At the DFT-HSE06 level, Pb3 S4 Sn1 (101̄0) (space group R3̄m, #166) (film thickness 4.8 Å) shows a calculated minimum direct band gap of 1.250 eV.

According to rev-vdW-DF2, Ag2 Br6 Cr1 (space group R3̄, #148) has a heat of formation of -0.7 eV per atom.

At the DFT-PBEsol level, copper substituting for nickel in Ga5 Ni1 (space group I4/mcm, #140) (sublattice concentration 1/4) (remark: doubtful) shows a near-Fermi-level density of states (DOS, window half-width ≈ 0.4 eV) of 0.239 states/eV per atom.

According to PET-OMAD-S (machine-learned potential), Ir5 Pd1 (space group P3̄m1, #164) has a heat of formation of 0.0 eV per atom.

According to vdW-DF2, As substituting for Sb (5-fold site) in CuTi2Sb3 (space group P-4m2) (1 in 12) has a near-Fermi-level density of states (DOS, window half-width ≈ 0.4 eV) of 0.717 states/eV per atom.

According to DFT-r2SCAN, S4 Sn3 Te4 Ti1 (space group C2/m, #12) has a near-Fermi-level density of states (DOS, window half-width ≈ 0.4 eV) of 0.336 states/eV per atom.

According to DFT-r2SCAN, Sb substituting for Po in Ra2CuPoO6 (space group Fm-3m) (1 in 4) (remark: doubtful) has a ΔE_sub of -1.7 eV.

According to MACE-MPA-0 (machine-learned potential), Fe1 O2 Pt1 (112̄0) (space group R3̄m, #166) (film thickness 6.9 Å) has a surface formation energy of 0.9 J/m2.